First-principles data

Task: estimate the PET-OMAD-S (machine-learned potential) result for Li4Zn3 (No. 191).
Answer: incompressibility 37 GPa

Task: estimate the r2SCAN+rVV10 result for FeGe2F6 (No. 2) ((001) in-plane biaxial strain of -1%).
Answer: total magnetic moment per atom 0.44 μ_B/atom

Q: What does SCAN give for In3S4 (Cmmm) (remark: doubtful: it includes the strain energy of another functional's geometry)?
A: The formation energy from the elements is -0.71 eV atom⁻¹.

Task: estimate the PBEsol result for B2 plutonium monoselenide.
Answer: elastic Debye temperature θD 229.0 K

Task: estimate the PBEsol result for hafnium germanate (No. 65) (remark: without LO-TO splitting).
Answer: ω_max(Γ) 800 cm⁻¹

Q: What does r2SCAN give for Ba2Sr4N3H3 (C2/m) (+1.5% biaxial strain in the (010) plane)?
A: The calculated band gap is 2.03 eV.

Task: estimate the MACE-MPA-0 (machine-learned potential) result for Sr3Y4O9 (No. 146) (remark: without LO-TO splitting).
Answer: ω_max(Γ) 618 cm⁻¹

Q: What does r2SCAN give for TiAuB (P-3m1)?
A: The length of lattice vector a is 3.039 angstrom, the lattice constant c is 9.807 angstrom, the D_calc is 10.83 g/cc and the ⟨dNN⟩ is 2.286 angstrom.

Q: What does GW (G0W0 from r2SCAN) give for Zn3P2O8 (No. 2)?
A: The calculated band gap is 6.06 eV.

Task: estimate the r2SCAN result for Nb5Mn4Cu (No. 123).
Answer: cell volume per atom 14.4 Å^3/atom

Task: estimate the LDA result for ordered GaP0.2As0.8 (No. 44) ((001) in-plane biaxial strain of +1.5%).
Answer: strain energy 3.684 meV per atom and average in-plane stress (tensile positive) 1.773 GPa

Task: estimate the SCAN+rVV10 result for MgPtGa (No. 189).
Answer: R(589 nm) 71.03 %, index of refraction n for 589 nm light 2.268, k (589 nm) 4.543, index of refraction n for 193 nm light 1.132 and k (193 nm) 1.729

Q: What does SevenNet-0 (machine-learned potential) give for LiLuRhSb (No. 216) (at the lattice parameters of LiScRhSb)?
A: The Hill-averaged shear modulus GH is 27.28 GPa, the aggregate Young's modulus Y (VRH) is 77.18 GPa, the C11 is 160.1 GPa, the C12 is 146.1 GPa, the C44 is 61.39 GPa and the VRH Poisson's ratio is 0.415.

Q: What does PBEsol give for Mn3Pd5 (No. 10)?
A: The length of lattice vector a is 5.399 angstrom, the lattice parameter b is 3.883 angstrom, the lattice constant c is 5.400 angstrom, the D_calc is 10.23 g/cc, the ⟨dNN⟩ is 2.665 angstrom and the angle between the a and c axes of the conventional cell is 92.49 degrees.

Task: estimate the r2SCAN result for RuTi2O6 (No. 149) ((0001) in-plane biaxial strain of -1.5%).
Answer: total magnetic moment per atom 0.22 μ_B/atom

Task: estimate the PBEsol result for Chevrel-phase UMo6S8 ((10-10)-plane biaxial strain: +3%, cell clamped out of plane) (remark: doubtful: the result may have an error that comes from the set-up or the analysis).
Answer: highest spin moment of any atom 2.152 μ_B